{"formula": "orthorhombic ZnCdNiFe", "sg": "Pmm2", "case": "(001) in-plane biaxial strain of -2.4%", "xc": "DFT (PBE)", "magnetic moment per atom [Bohr magnetons per atom]": 0.72}
{"formula": "MnI2", "case": "nanosheet", "xc": "DFT (PBE)", "magnetic moment per atom [Bohr magnetons per atom]": 1.67}
{"formula": "TiAuAg2", "sg": "P4/mmm", "xc": "DFT (PBE)", "magnetic moment per atom [Bohr magnetons per atom]": 0.26}
{"formula": "L12 FeNi3", "experiment": "saturation moment per atom 1.2 μB (Cu3Au type, ordered, approximate)", "xc": "DFT (PBEsol)", "magnetic moment per atom [Bohr magnetons per atom]": 1.19}
{"formula": "cubic TiNi4GeO8", "sg": "F-43m", "xc": "mBJ", "remark": "not the ground state", "magnetic moment per atom [Bohr magnetons per atom]": 0.57}
{"formula": "tetragonal RuVBa2O6", "sg": "P4/mmm", "case": "sheared by +3.6% between the [100] and [001] axes", "xc": "hybrid DFT (HSE06)", "remark": "doubtful", "magnetic moment per atom [Bohr magnetons per atom]": 0.11}
{"formula": "trigonal NiCdO2", "sg": "P3m1", "case": "in the unit cell of CdZnO2", "xc": "DFT (PBE)", "magnetic moment per atom [Bohr magnetons per atom]": 0.51}
{"formula": "rhombohedral CoRu", "sg": "R-3m", "xc": "DFT (PBEsol)", "magnetic moment per atom [Bohr magnetons per atom]": 0.00}
{"formula": "hexagonal VWS4", "sg": "P-6m2", "case": "(0001) in-plane biaxial strain of -1%", "xc": "DFT (PBE)", "magnetic moment per atom [Bohr magnetons per atom]": 0.12}
{"formula": "FeMnCl4", "case": "nanosheet", "xc": "PBEsol+U", "magnetic moment per atom [Bohr magnetons per atom]": 1.50}
{"formula": "rutile MoO2", "sg": "P4_2/mnm", "xc": "DFT-LDA", "magnetic moment per atom [Bohr magnetons per atom]": 0.43}
{"formula": "elpasolite FeNaRb2F6", "xc": "DFT (PBE)", "magnetic moment per atom [Bohr magnetons per atom]": 0.50}
{"formula": "hexagonal Mn2P", "sg": "P-62m", "case": "FM", "xc": "DFT-LDA", "remark": "doubtful: it relaxed to a cell whose proportions differ from the given one's by over 8%", "magnetic moment per atom [Bohr magnetons per atom]": 0.60}
{"formula": "L12 Ni3Pt", "experiment": "saturation moment per atom 0.38 μB (Cu3Au type (L1_2), ordered, annealed, ordered; extrapolated to 0 K)", "xc": "PW91", "magnetic moment per atom [Bohr magnetons per atom]": 0.62}
{"formula": "monoclinic SrEuO2", "sg": "P2/m", "case": "ε = +3.6% along [001], all other strain components zero", "xc": "DFT (PBE)", "magnetic moment per atom [Bohr magnetons per atom]": 1.75}
{"formula": "hexagonal Ag5Eu", "sg": "P6/mmm", "case": "(0001) in-plane biaxial strain of +0.5%", "xc": "DFT (PBE)", "magnetic moment per atom [Bohr magnetons per atom]": 1.19}